When an isolated slab with 6 metal-atom layers built from bulk ferroelectric Pca21 ZrO₂ in the (011) orientation (polar axis c, 1×2 cell, with 1 × (O²⁻ added on the positive face and O²⁻ taken off on the negative face) per 76 Å² cell) is calculated with r²SCAN+rVV10 (remark: not checked against measurements), the σ_surf along the 5.27 Å cell vector (tension-positive convention) is -0.80 N/m, the surface stress ⊥ 5.27 Å cell edge (+ tensile, − compressive) is 5.05 N/m and the surface shear stress magnitude along the 5.27 Å cell vector is 0.54 N/m.